Simulation summary

Calculations on a vacancy of O in monoclinic ZrO2 in P21/c (charge +1, spin 1/2, on the O site with 3 Zr at a mean 2.09 Å, about C1 symmetry, nucleus: O with 3 Zr at 2.04 to 2.19 Å, 3.78 Å from the atom with the most spin) with DFT-HSE06 yield a smallest-magnitude principal value of the ¹⁷O hyperfine tensor of -3.97 MHz, a ¹⁷O A-tensor eigenvalue of intermediate magnitude of -4.36 MHz, an oxygen-17 hyperfine interaction tensor eigenvalue farthest from zero of -8.22 MHz and a core-polarization contribution to the ¹⁷O isotropic hyperfine coupling constant of 0.62 MHz.

Calculations on F at the Ru/TiN coincidence phase boundary, (0001) plane of Ru against the Ti-terminated (111) plane of TiN (one solute atom per 1.01 nm², matched at 16:13 surface cells, rotated by 13.9°, TiN strained by 0.3% and 0.3%) with RPBE (remark: the same calculation in r2SCAN missed its lab check; an idealized interface, with no sites tried inside the TiN; the conductor would break within itself first) yield a Rice-Wang embrittlement energy per solute atom, signed negative for embrittlers and positive for cohesion enhancers, solute ending up on the Ru fracture surface of -1.74 eV.